CaAl2O4 (P21/c), (001)-oriented surface, outermost layer O, subsurface 2 O; DFT (r2SCAN); surface energy γ: 1.75 J/m2
RbCuCl3 (C2/c), (110)-oriented surface, outermost layer RbCl, subsurface Rb, from the bulk band edges; hybrid DFT (HSE06); ionisation energy: 6.73 eV
ZrMo2O8 (C2/m), (001)-oriented surface, outermost layer O, subsurface Mo, from the bulk band edges; r2SCAN+rVV10; ionisation energy: 9.05 eV
ordered Mg0.4Cd0.6Te0.2S0.8 (I-4m2), V_Mg; r2SCAN+rVV10 with HSE06 band edges (remark: further charges may be stable); no. of unpaired e⁻ (charge -1): 1; no. of unpaired e⁻ (charge -2): 0.00